According to DFT (PBEsol), the band of the symmetric Si-Cl stretch of Cl bonded to Si (one mode per cell) at the reacting site after the step O-H* + Si(nPr)Cl3 → O-SiCl3* + C3H8 on hydroxylated (101) face of α-cristobalite SiO2 with 4.9 OH nm⁻² present as single silanols (1.6 nm² cell) (remark: the product may have lower forms) has a mean length of the bonds involved in the stretch of 2.031 Å.